Simulation summary

crystal & symmetry & system & method & vibrational energy ħω of B in the fixed host (lowest of three modes) [meV] & vibrational energy ħω of B in the fixed host (middle of three modes) [meV] & vibrational energy ħω of B in the fixed host (highest of three modes) [meV] \\
\hline
CoSi & P2$_{1}$3 & interstitial B (B$_\text{i}$), lowest-energy site, B coordinated by 3 Si and 4 Co & r²SCAN & 75 & 92 & 92 \\